Task: estimate the hybrid DFT (HSE06) result for a substitutional Sb impurity at the Sn site (Sb_{Sn}) (site 1 of 4) in Sn₄GeS₄Se (space group Cm, monoclinic) (on 1 of 12 sublattice sites) (remark: doubtful: it includes the strain energy of another functional's geometry).
Answer: substitution energy 1.2 eV

Task: estimate the HISS result for neutral antisite S on the Se sublattice (S_{Se}) in a sheet of SnSSe (24-atom simulation cell).
Answer: calculated widest gap near the Fermi level 2.272 eV and calculated gap between filled and empty levels 2.272 eV

Q: What does rVV10 give for a neutral missing Se atom (V_{Se}) (site 4 of 8) in HfTaTi₂Se₈ (space group Cm, monoclinic) (36-atom simulation cell)?
A: The density of states within about 0.4 eV of the Fermi level is 0.451 states/eV per atom.

Task: estimate the hybrid DFT (HSE06) result for neutral antisite S on the Sn sublattice (S_{Sn}) in CdSnS₂ (space group P4/mmm, tetragonal) (32 atoms per supercell, pure elements as reference) (remark: doubtful: it includes the strain energy of another functional's geometry).
Answer: defect formation energy 2.7 eV

Q: What does hybrid DFT (HSE06) give for Ca₄BiTe₂I (space group I4/mmm, tetragonal)?
A: The lattice constant a is 6.417 Å, the lattice constant c is 13.06 Å, the density is 4.640 g/cm³, the mean distance to the nearest neighbour is 3.160 Å and the shortest distance between two atoms is 3.076 Å.

Task: estimate the DFT (r2SCAN) result for the (001) surface of lanthanum titanium trioxide (space group C2/m, monoclinic) (17.5 Å thick).
Answer: ionization energy 2.6 eV

Q: What does DFT (PBEsol) give for a substitutional Pt impurity at the Ni site (Pt_{Ni}) in Hf₂NiAsP (space group P6₃/mmc, hexagonal) (on 1 of 6 sublattice sites)?
A: The density of states within about 0.4 eV of the Fermi level is 0.228 states/eV per atom.

Q: What does HISS+SOC give for the (11-20) surface of SrMgPdAg (space group R3m) (4.6 Å film)?
A: The calculated band gap is 0.0 eV.